First-principles data

1. bare TiN(100) slab, reaction [C4H12NSi]* + Mo(NMe2)4 → NMe2* + [C4H12NSi]Mo(NMe2)3* (Mo(NMe2)4 = tetrakis(dimethylamido)molybdenum) at a full inhibitor layer of bis(dimethylamino)dimethylsilane (bound by SiMe2(NMe2)2 → SiC4H12N* + C2H6N*; 1.1 per nm²), 1.78 nm² cell, gas at 10 Pa: transition-state theory on rev-vdW-DF2//r2SCAN+rVV10 (remark: not checked against measurements; a higher saddle may lie on the way; from a constrained structure, not a true saddle; its electronic state is in doubt; with estimated vibrations) lg(r_net / s⁻¹) per site, competing pathways excluded, T = 150 °C -49.6, lg(r_net / s⁻¹) per site, competing pathways excluded, T = 250 °C -41.4, lg(r_net / s⁻¹) per site, competing pathways excluded, T = 350 °C -35.8
2. non-crystalline Si₃N₄ with 4.3 surface NH₂ and 4.3 surface NH per square nanometer, reaction [C2H3O2]* + MoO2Br2 → Br* + [C2H3O2]MoO2Br at a full inhibitor layer of acetic acid (bound by AcOH + NH2* → C2H3O2* + NH3; 4.3 per nm²), less one molecule per cell,, 1.16 nm² cell, gas at 10 Pa: transition-state theory on HSE06-D3(BJ)//r2SCAN+rVV10 (remark: not checked against measurements; from a constrained structure, not a true saddle; its edge-sharing tetrahedra may be unusually reactive; one patch of a glass that a learned potential made; the slab has a lower form; with estimated vibrations) lg(r_net / s⁻¹) per site, competing pathways excluded, T = 250 °C -7.9, lg(r_net / s⁻¹) per site, competing pathways excluded, T = 400 °C -5.8, lg(r_net / s⁻¹) per site, competing pathways excluded, T = 550 °C -4.8
3. amorphous SiO2 with 4.1 OH per nm², reaction O-[C4H12NSi]* + Ru(dmpd)2 → O-Ru(dmpd)* + [C4H12NSi]dmpd (Ru(dmpd)2 = bis(2,4-dimethylpentadienyl)ruthenium) at a full inhibitor layer of bis(dimethylamino)dimethylsilane (bound by SiMe2(NMe2)2 + H* → SiC4H12N* + C2H7N; 2.1 per nm²), 1.45 nm² cell, gas at 10 Pa: transition-state theory on ωB97M-V//r2SCAN+rVV10 (remark: not checked against measurements; a higher saddle may lie on the way; a spectator ligand has slipped on or left its metal; one patch of a glass that a learned potential made; the slab has a lower form; with estimated vibrations) lg(r_net / s⁻¹) per site, competing pathways excluded, T = 150 °C -46.8, lg(r_net / s⁻¹) per site, competing pathways excluded, T = 250 °C -38.2, lg(r_net / s⁻¹) per site, competing pathways excluded, T = 350 °C -32.3
4. a-Al₂O₃ (7.2 OH/nm²), reaction [C5H7O2]* + Mo(C6H6)2 → [C5H7O2]Mo(C6H6)* + C6H6 at a full inhibitor layer of acetylacetone (enol) (bound by Hacac + OH* → C5H7O2* + H2O; 3.6 per nm²), 1.11 nm² cell, gas at 10 Pa: transition-state theory on HSE06-D3(BJ)//r2SCAN+rVV10 (remark: not checked against measurements; a structure isn't fully relaxed; from a constrained structure, not a true saddle; one patch of a glass that a learned potential made; the slab has a lower form; the top may be a constrained point on the way into the layer; the true top may be higher; with estimated vibrations) lg(r_net / s⁻¹) per site, competing pathways excluded, T = 150 °C -17.3, lg(r_net / s⁻¹) per site, competing pathways excluded, T = 250 °C -13.8, lg(r_net / s⁻¹) per site, competing pathways excluded, T = 350 °C -11.5
5. bare Cu(111) slab, reaction HfCl4 → HfCl3* + Cl* at a full inhibitor layer of ethanol (bound by EtOH → C2H5O* + ½ H2; 4.7 per nm²), less one molecule per cell,, 1.48 nm² cell, gas at 10 Pa: transition-state theory on optB88-vdW//r2SCAN+rVV10 (remark: not checked against measurements; includes a rearrangement of the surface; the inhibitors move aside, over an unknown barrier; the product can fall back, so it assumes a further step that takes 1 s; with estimated vibrations) lg(r_net / s⁻¹) per site, competing pathways excluded, T = 150 °C -3.9, lg(r_net / s⁻¹) per site, competing pathways excluded, T = 250 °C -3.0, lg(r_net / s⁻¹) per site, competing pathways excluded, T = 350 °C -2.4
6. bare Ru(0001) slab, reaction iPrOH → C3H7O* + H* (by C-H scission; iPrOH = isopropanol), 1.01 nm² cell, gas at 10 Pa: transition-state theory on rev-vdW-DF2//r2SCAN+rVV10 (remark: this method missed its lab check on sticking probabilities; assumes that the H is carried off) lg(r_net / s⁻¹) per site, competing pathways excluded, T = 150 °C 3.8, lg(r_net / s⁻¹) per site, competing pathways excluded, T = 250 °C 3.1, lg(r_net / s⁻¹) per site, competing pathways excluded, T = 350 °C 2.5, lg(r_net / s⁻¹) per site, competing pathways excluded, T = 450 °C 2.2
7. bare W(110) slab, reaction [C2H6N]* + AlMe2(OiPr) → Me* + [C2H6N]AlMe(OiPr) (AlMe2(OiPr) = isopropoxodimethylaluminium) at a full inhibitor layer of bis(dimethylamino)dimethylsilane (bound by SiMe2(NMe2)2 → SiC4H12N* + C2H6N*; 1.3 per nm²), 1.48 nm² cell, gas at 10 Pa: transition-state theory on optB88-vdW//r2SCAN+rVV10 (remark: not checked against measurements; from a constrained structure, not a true saddle; the separated products may be too high; the top may be a constrained point on the way into the layer; with estimated vibrations) lg(r_net / s⁻¹) per site, competing pathways excluded, T = 150 °C -10.1, lg(r_net / s⁻¹) per site, competing pathways excluded, T = 250 °C -8.5, lg(r_net / s⁻¹) per site, competing pathways excluded, T = 350 °C -7.3
8. a-HfO₂ (6.7 OH/nm²), reaction O-H* + Hf(NMe2)4 → O-Hf(NMe2)3* + HNMe2 (Hf(NMe2)4 = tetrakis(dimethylamido)hafnium) at a full inhibitor layer of butylamine (bound by BuNH2 + OH* → C4H10N* + H2O; 4.2 per nm²), 1.19 nm² cell, gas at 10 Pa: transition-state theory on ωB97M-V//r2SCAN+rVV10 (remark: not checked against measurements; a surface atom is drawn up, over an unknown barrier; an unconfirmed saddle; one patch of a glass that a learned potential made; with estimated vibrations) lg(r_net / s⁻¹) per site, competing pathways excluded, T = 150 °C -24.8, lg(r_net / s⁻¹) per site, competing pathways excluded, T = 250 °C -21.1, lg(r_net / s⁻¹) per site, competing pathways excluded, T = 350 °C -18.6
9. bare Mo(110), reaction MoO2Cl2 → MoOCl2* + O* at a full inhibitor layer of butanal (bound by butanal → C4H7O* + ½ H2; 5.9 per nm²), less one molecule per cell,, 1.54 nm² cell, gas at 10 Pa: transition-state theory on rev-vdW-DF2//r2SCAN+rVV10 (remark: not checked against measurements; a higher saddle may lie on the way; the adsorbed precursor is ionized, so this holds only at about one per cell; the inhibitors move aside, over an unknown barrier; with estimated vibrations) lg(r_net / s⁻¹) per site, competing pathways excluded, T = 250 °C 4.2, lg(r_net / s⁻¹) per site, competing pathways excluded, T = 400 °C 4.2, lg(r_net / s⁻¹) per site, competing pathways excluded, T = 550 °C 2.2